{"formula": "NaH₂AsO₄·H₂O", "sg": "P2₁2₁2₁", "xc": "r²SCAN", "density [g/cm³]": 2.73, "energy above competing phases [meV/atom]": -2, "cohesive energy [eV/atom]": 3.83, "experiment": "NaH2AsO4(H2O) (phase not stated): density = 2530 kg/m³ (298 K)"}
{"formula": "Y₄Ni₂InSi₄", "sg": "C2/m", "xc": "r2SCAN, for the best-conducting or the mean polarisation", "remark": "above a zero of ε1 at 0.77 eV that is too damped to count", "energy of the lowest plasmon for the best-conducting or the mean polarisation [eV]": 15.15}
{"formula": "Mo₂CrB₂", "sg": "P4/mbm", "xc": "r²SCAN", "bulk modulus [GPa]": 282}
{"formula": "Ta₄CN", "sg": "C2/m", "case": "(111) face", "xc": "r²SCAN", "work function [eV]": 4.04}